Relaxed structures from a DFT study of Cd on Ga's site next to interstitial H in GaP (F-43m)

They can include metastable forms, forms that only their symmetry keeps from distorting, and reference structures, such as a clean host or a free molecule. Many lattices were held, and may come from another functional. Learned potentials proposed many of the starting structures, and made any amorphous part.

A supercell with the defect (1 Cd, 107 Ga, 1 H and 108 P atoms), relaxed in r2SCAN:
217
Lattice="0 0 16.3558 0 16.3559 0 -16.3559 0 0" pbc="T T T"
Ga -5.457 0 0
Ga -8.179 2.728 0
Ga -13.578 2.778 0.031
Ga -5.469 5.47 -0.002
Ga -13.628 8.178 0
Ga -10.887 10.887 -0.002
Ga -0.001 10.9 0
H -0.774 15.575 0.779
P -9.541 1.365 1.363
P -4.094 1.371 1.357
P -12.222 4.134 1.374
P -6.818 4.093 1.363
P -1.363 4.095 1.363
P -14.991 6.815 1.363
P -9.528 6.827 1.367
P -4.092 6.817 1.364
P -12.263 9.538 1.363
P -6.826 9.53 1.368
P -1.363 9.537 1.363
P -4.13 12.226 1.372
P -14.985 12.262 1.358
P -9.539 12.264 1.364
P -12.26 14.993 1.363
P -6.819 14.993 1.363
P -14.872 1.483 1.492
P -1.585 14.767 1.588
Ga -8.18 0.002 2.728
Ga -10.897 2.729 2.732
Ga -5.457 2.73 2.727
Ga -13.626 5.46 2.732
Ga -8.178 5.453 2.728
Ga -2.726 5.454 2.726
Ga -16.354 8.176 2.728
Ga -10.902 8.178 2.728
Ga -5.454 8.175 2.728
Ga -13.625 10.899 2.728
Ga -8.181 10.902 2.727
Ga -2.73 10.888 2.73
Ga -10.902 13.63 2.726
Ga -5.468 13.626 2.73
Ga -13.59 0.007 2.751
Ga -2.802 0.033 2.801
Ga -16.347 2.767 2.752
Ga -16.322 13.551 2.804
P -12.239 1.365 4.118
P -6.818 1.365 4.091
P -1.357 1.371 4.093
P -14.99 4.118 4.118
P -9.536 4.093 4.093
P -4.089 4.09 4.089
P -12.262 6.82 4.094
P -6.815 6.814 4.091
P -1.364 6.817 4.092
P -14.991 9.537 4.092
P -9.541 9.541 4.091
P -4.095 9.535 4.094
P -1.372 12.225 4.131
P -12.266 12.267 4.089
P -6.821 12.261 4.094
P -14.985 14.998 4.094
P -9.539 14.992 4.092
P -4.128 14.983 4.128
Ga -10.887 0.002 5.469
Ga -5.476 0.004 5.476
Ga -0.001 0 5.457
Ga -13.627 2.729 5.455
Ga -8.178 2.729 5.454
Ga -2.727 2.73 5.456
Ga -10.903 5.453 5.453
Ga -5.453 5.452 5.452
Ga 0.001 5.47 5.469
Ga -13.626 8.178 5.454
Ga -8.178 8.177 5.453
Ga -2.728 8.175 5.454
Ga -16.351 10.878 5.478
Ga -10.903 10.903 5.453
Ga -5.454 10.902 5.454
Ga -13.625 13.628 5.457
Ga -8.181 13.628 5.454
Ga -2.73 13.625 5.468
P -14.992 1.364 6.815
P -9.533 1.368 6.824
P -4.091 1.365 6.818
P -12.264 4.092 6.817
P -6.815 4.091 6.815
P -1.363 4.093 6.818
P -14.988 6.823 6.824
P -9.54 6.815 6.816
P -4.091 6.814 6.815
P -12.264 9.541 6.815
P -6.816 9.539 6.816
P -1.368 9.53 6.826
P -14.991 12.264 6.818
P -9.541 12.264 6.815
P -4.095 12.261 6.821
P -12.263 14.993 6.818
P -6.825 14.988 6.825
P -1.363 14.993 6.819
Ga -13.628 0 8.178
Ga -8.177 0.002 8.177
Ga -2.728 0.002 8.18
Ga -10.904 2.729 8.179
Ga -5.454 2.729 8.178
Ga 0 2.728 8.178
Ga -13.627 5.452 8.179
Ga -8.179 5.453 8.178
Ga -2.728 5.453 8.177
Ga -10.903 8.177 8.179
Ga -5.453 8.177 8.178
Ga 0.002 8.178 8.178
Ga -13.626 10.901 8.178
Ga -8.178 10.902 8.178
Ga -2.728 10.902 8.181
Ga -10.902 13.627 8.177
Ga -5.454 13.628 8.181
Ga 0.002 13.628 8.18
P -12.265 1.365 9.539
P -6.824 1.368 9.532
P -1.363 1.364 9.541
P -14.991 4.091 9.539
P -9.542 4.091 9.541
P -4.094 4.093 9.536
P -12.265 6.814 9.541
P -6.816 6.815 9.54
P -1.368 6.827 9.528
P -14.988 9.532 9.532
P -9.54 9.54 9.54
P -4.091 9.541 9.541
P -12.263 12.262 9.536
P -6.815 12.264 9.541
P -1.364 12.264 9.539
P -14.991 14.993 9.54
P -9.528 14.988 9.528
P -4.092 14.992 9.539
Ga -16.352 0.003 10.903
Ga -10.879 0.003 10.878
Ga -5.469 0.002 10.886
Ga -13.632 2.724 10.906
Ga -8.179 2.729 10.903
Ga -2.732 2.729 10.896
Ga -16.353 5.477 10.879
Ga -10.905 5.451 10.905
Ga -5.453 5.453 10.903
Ga -13.627 8.177 10.904
Ga -8.179 8.177 10.903
Ga -2.728 8.178 10.902
Ga -10.903 10.902 10.903
Ga -5.453 10.903 10.903
Ga 0.001 10.887 10.886
Ga -13.627 13.623 10.896
Ga -8.178 13.627 10.902
Ga -2.726 13.63 10.901
P -4.119 1.366 12.238
P -1.374 4.134 12.221
P -14.99 12.237 12.237
P -12.221 14.982 12.221
P -14.993 1.363 12.273
P -9.539 1.365 12.265
P -12.267 4.088 12.267
P -6.817 4.092 12.263
P -14.991 6.817 12.265
P -9.541 6.814 12.265
P -4.094 6.82 12.262
P -12.264 9.539 12.264
P -6.815 9.541 12.264
P -1.363 9.538 12.263
P -9.536 12.262 12.263
P -4.089 12.267 12.266
P -6.818 14.993 12.262
P -1.363 14.993 12.261
Ga -8.179 0 13.628
Ga -2.753 0.008 13.589
Ga -10.906 2.724 13.632
Ga -5.456 2.729 13.626
Ga -0.031 2.778 13.578
Ga -13.632 5.449 13.632
Ga -8.179 5.452 13.627
Ga -2.732 5.46 13.627
Ga -10.904 8.177 13.627
Ga -5.454 8.178 13.626
Ga 0 8.178 13.628
Ga -13.627 10.9 13.626
Ga -8.178 10.901 13.626
Ga -2.727 10.899 13.625
Ga -16.348 13.604 13.589
Ga -10.897 13.623 13.627
Ga -5.457 13.628 13.625
Ga -13.577 16.325 13.577
P -1.495 1.485 14.871
P -14.871 14.864 14.871
P -12.274 1.363 14.993
P -6.816 1.364 14.991
P -14.993 4.083 14.993
P -9.539 4.091 14.99
P -4.119 4.119 14.99
P -12.265 6.817 14.99
P -6.824 6.824 14.988
P -1.363 6.815 14.991
P -14.992 9.541 14.992
P -9.533 9.532 14.988
P -4.091 9.538 14.99
P -12.239 12.238 14.991
P -6.818 12.264 14.991
P -1.358 12.262 14.985
P -9.541 14.993 14.991
P -4.094 14.998 14.985
Cd -15.984 0.374 15.98
Ga -2.753 2.768 16.348
Ga -13.59 13.604 16.349
Ga -2.803 13.553 16.322
Ga -10.904 0.004 16.352
Ga -16.352 5.452 16.352
Ga -10.879 5.477 16.353
Ga -8.177 8.179 16.354
Ga -2.728 8.176 16.354
Ga -5.477 10.879 16.351
Ga -8.18 13.628 16.354

A supercell with the defect (1 Cd, 107 Ga and 108 P atoms, charge -1), relaxed in r2SCAN:
216
Lattice="0 0 16.3558 0 16.3559 0 -16.3559 0 0" pbc="T T T"
Ga -10.912 0.001 0
Ga -5.444 0 0
Cd -0.002 0 0
Ga -13.616 2.741 0.025
Ga -8.178 2.726 0
Ga -0.001 5.443 0.001
Ga -10.891 5.465 0.002
Ga -13.631 8.178 0
Ga -8.178 8.178 -0.001
Ga -2.725 8.178 0
Ga -5.465 10.891 0.001
Ga 0 10.912 0
Ga -8.178 13.63 0
Ga -2.742 13.614 0.024
P -14.917 1.438 1.439
P -9.542 1.363 1.363
P -4.082 1.362 1.361
P -12.242 4.114 1.364
P -6.815 4.09 1.364
P -1.362 4.08 1.363
P -14.993 6.814 1.363
P -9.533 6.823 1.366
P -4.09 6.815 1.364
P -12.266 9.541 1.364
P -6.822 9.534 1.366
P -1.363 9.542 1.363
P -4.114 12.242 1.365
P -14.994 12.274 1.363
P -9.541 12.266 1.364
P -1.44 14.915 1.44
P -12.274 14.994 1.362
P -6.814 14.993 1.363
Ga -13.615 0.025 2.741
Ga -8.178 0 2.725
Ga -16.33 2.74 2.74
Ga -10.903 2.729 2.728
Ga -5.446 2.72 2.72
Ga -2.72 5.446 2.72
Ga -13.627 5.453 2.728
Ga -8.176 5.452 2.727
Ga -10.905 8.18 2.727
Ga -5.451 8.176 2.727
Ga 0 8.178 2.725
Ga -13.636 10.91 2.721
Ga -8.18 10.905 2.727
Ga -2.729 10.903 2.729
Ga -10.91 13.636 2.72
Ga -5.453 13.627 2.729
Ga -0.025 13.615 2.742
Ga -2.741 16.331 2.741
P -12.242 1.365 4.113
P -6.816 1.364 4.09
P -1.362 1.362 4.08
P -14.992 4.114 4.113
P -9.538 4.092 4.091
P -4.087 4.087 4.087
P -12.264 6.818 4.091
P -6.814 6.814 4.091
P -1.364 6.815 4.09
P -14.992 9.541 4.09
P -9.542 9.542 4.091
P -4.092 9.537 4.092
P -1.365 12.242 4.114
P -12.269 12.269 4.088
P -6.818 12.264 4.092
P -14.993 14.994 4.081
P -9.541 14.992 4.09
P -4.114 14.991 4.114
Ga 0 0 5.443
Ga -2.72 2.72 5.446
Ga -5.449 5.45 5.45
Ga -13.636 13.636 5.446
Ga -10.891 0.003 5.464
Ga -5.465 -0.001 5.464
Ga -13.628 2.729 5.452
Ga -8.176 2.728 5.451
Ga -16.354 5.465 5.464
Ga -10.903 5.453 5.452
Ga -13.629 8.18 5.451
Ga -8.178 8.178 5.452
Ga -2.727 8.176 5.452
Ga -10.906 10.906 5.45
Ga -5.453 10.903 5.453
Ga -0.002 10.891 5.465
Ga -8.18 13.629 5.451
Ga -2.729 13.628 5.453
P -14.993 1.363 6.813
P -9.533 1.367 6.822
P -4.09 1.364 6.815
P -12.265 4.092 6.818
P -6.814 4.091 6.814
P -1.364 4.09 6.815
P -14.989 6.823 6.822
P -9.54 6.816 6.816
P -4.09 6.814 6.815
P -12.266 9.542 6.814
P -6.816 9.54 6.816
P -1.366 9.534 6.823
P -14.992 12.267 6.815
P -9.542 12.266 6.814
P -4.092 12.265 6.818
P -12.266 14.993 6.815
P -6.823 14.99 6.822
P -1.363 14.993 6.813
Ga -13.631 0.001 8.178
Ga -8.178 0.001 8.178
Ga -2.725 0 8.178
Ga -10.905 2.727 8.179
Ga -5.451 2.727 8.176
Ga 0 2.725 8.178
Ga -13.629 5.452 8.179
Ga -8.178 5.452 8.178
Ga -2.726 5.451 8.177
Ga -10.904 8.178 8.178
Ga -5.451 8.178 8.178
Ga 0 8.178 8.178
Ga -13.629 10.905 8.176
Ga -8.178 10.904 8.178
Ga -2.727 10.905 8.18
Ga -10.905 13.629 8.176
Ga -5.452 13.629 8.179
Ga 0 13.631 8.178
P -12.266 1.364 9.54
P -6.822 1.367 9.533
P -1.363 1.362 9.542
P -14.992 4.09 9.54
P -9.541 4.091 9.542
P -4.091 4.091 9.538
P -12.265 6.814 9.542
P -6.815 6.815 9.541
P -1.366 6.823 9.534
P -14.989 9.534 9.534
P -9.54 9.54 9.54
P -4.09 9.542 9.542
P -12.265 12.265 9.538
P -6.814 12.266 9.542
P -1.364 12.267 9.541
P -14.993 14.993 9.542
P -9.534 14.99 9.533
P -4.09 14.992 9.54
Ga -10.891 -0.001 10.891
Ga -5.465 0.002 10.891
Ga 0 0 10.912
Ga -13.635 2.721 10.909
Ga -8.179 2.727 10.905
Ga -2.728 2.728 10.904
Ga -10.906 5.45 10.906
Ga -5.452 5.452 10.904
Ga -0.002 5.465 10.891
Ga -13.629 8.177 10.905
Ga -8.178 8.178 10.904
Ga -2.727 8.179 10.905
Ga -16.354 10.892 10.891
Ga -10.904 10.904 10.903
Ga -5.45 10.906 10.906
Ga -13.628 13.628 10.903
Ga -8.177 13.629 10.904
Ga -2.72 13.636 10.91
P -4.113 1.364 12.243
P -1.364 4.113 12.243
P -14.991 12.243 12.243
P -12.243 14.992 12.242
P -14.993 1.362 12.274
P -9.541 1.364 12.266
P -12.269 4.088 12.269
P -6.817 4.091 12.265
P -14.992 6.815 12.266
P -9.542 6.814 12.266
P -4.091 6.817 12.265
P -12.264 9.538 12.264
P -6.814 9.541 12.265
P -1.364 9.54 12.266
P -9.538 12.265 12.264
P -4.087 12.268 12.268
P -6.815 14.992 12.266
P -1.362 14.993 12.275
Ga -8.178 0 13.63
Ga -2.74 0.024 13.615
Ga -10.91 2.721 13.635
Ga -5.452 2.728 13.627
Ga -0.023 2.74 13.615
Ga -13.636 5.446 13.636
Ga -8.179 5.451 13.629
Ga -2.728 5.452 13.628
Ga -10.905 8.177 13.629
Ga -5.451 8.179 13.629
Ga 0 8.178 13.631
Ga -13.627 10.904 13.628
Ga -8.177 10.905 13.629
Ga -2.721 10.909 13.635
Ga -16.331 13.616 13.616
Ga -10.904 13.628 13.627
Ga -5.447 13.635 13.635
Ga -13.615 16.331 13.616
P -1.438 1.438 14.915
P -14.916 14.917 14.918
P -12.274 1.363 14.994
P -6.814 1.363 14.993
P -14.994 4.081 14.994
P -9.541 4.09 14.992
P -4.113 4.113 14.991
P -12.266 6.816 14.992
P -6.822 6.822 14.989
P -1.362 6.813 14.993
P -14.993 9.542 14.993
P -9.534 9.534 14.989
P -4.09 9.54 14.992
P -12.243 12.243 14.992
P -6.816 12.266 14.991
P -1.362 12.274 14.994
P -9.542 14.993 14.993
P -4.082 14.993 14.993
Ga -2.739 2.739 16.33
Ga -13.616 13.616 16.332
Ga -5.464 5.464 16.354
Ga -10.892 10.892 16.354
